- Cu7As (space group P-6m2, #187): r²SCAN+rVV10 volume 11.9 Å³/atom
- Y5Ge3C (space group C2/m, #12), NM calculation: r2SCAN volume 23.0 Å³/atom